With r²SCAN, we obtain for the (111) face of V2CaO6 in No. 12 a surface energy γ of 0.50 J m-2.

Calculations on the (01-12) surface of ThSc2Co9 in R-3m with r²SCAN yield a surface energy γ of 2.00 J m-2.

With r²SCAN, we obtain for the (201) face of CaNa2P4O12 in No. 125 (remark: may be polar) a surface energy γ of 0.94 J m-2.

With r²SCAN, we obtain for the (100) face of Zr5Ge4 in No. 92 a surface energy γ of 1.79 J m-2.

With r2SCAN+rVV10, we obtain for the (010) face of In4PdCa in No. 63 a surface energy γ of 0.99 J m-2.

With r²SCAN, we obtain for the (10-11) surface of La3Ga3Al2SnO14 in P321 a surface energy γ of 1.41 J m-2.

With r²SCAN, we obtain for the (310) face of columbite Nb2CaO6 a surface energy γ of 1.08 J m-2.

With r²SCAN, we obtain for the (010) surface of ruarsite (RuAsS) in P21/c a surface energy γ of 1.30 J m-2.

With r²SCAN, we obtain for the (201) face of TiSc3N4 in No. 65 a surface energy γ of 1.35 J m-2.

Calculations on the (310) face of Al4Au8Y in No. 139 with r²SCAN yield a surface energy γ of 1.06 J m-2.

With r²SCAN, we obtain for the (0001) face of Ga2Co3La in No. 191 a surface energy γ of 1.56 J m-2.

Calculations on the (010) face of VZrO4 in No. 13 with r²SCAN yield a surface energy γ of 0.96 J m-2.

With r²SCAN, we obtain for the (320) surface of V13Re2 in P-1 a surface energy γ of 2.87 J m-2.

With r2SCAN+rVV10, we obtain for the (101) face of B2F4 in No. 14 a surface energy γ of 0.18 J m-2.

Calculations on the (110) face of MoTl2NaF6 in No. 225 with r2SCAN+U yield a surface energy γ of 0.37 J m-2.

Calculations on the (11-2) face of α-BaHfP2O8 with r²SCAN yield a surface energy γ of 0.68 J m-2.

With r2SCAN+rVV10, we obtain for the (210) face of barite-type BaSeO4 a surface energy γ of 0.51 J m-2.

Calculations on the (100) face of MnMo2B2 in No. 127 with r²SCAN yield a surface energy γ of 3.18 J m-2.

Calculations on the (001) face of PbIn2Se in No. 122 with r2SCAN+rVV10 yield a surface energy γ of 0.40 J m-2.

With r²SCAN, we obtain for the (101) face of Ni3Sr2Ge5 in No. 72 (spin polarization neglected) a surface energy γ of 0.91 J m-2.

Calculations on the (101) face of In4RhCa in No. 51 with r²SCAN yield a surface energy γ of 0.89 J m-2.

With r²SCAN, we obtain for the (201) face of tetragonal YOF in No. 129 a surface energy γ of 0.97 J m-2.

With r²SCAN, we obtain for the (10-10) surface of Sn3Te2Se in P-3m1 a surface energy γ of 0.21 J m-2.

Calculations on the (101) face of InAu2Mg7 in No. 139 with r2SCAN+rVV10 yield a surface energy γ of 0.98 J m-2.